r2SCAN+rVV10 run on NH₂ on an otherwise clean Pt(111) surface, non-dissociative adsorption, θ = 0.94 nm⁻² (remark: the program warned about an electronic state) finished: shortest bond from adsorbate N to surface Pt = 2.06 Å, largest change in N-H bond length on adsorption = -0.011 Å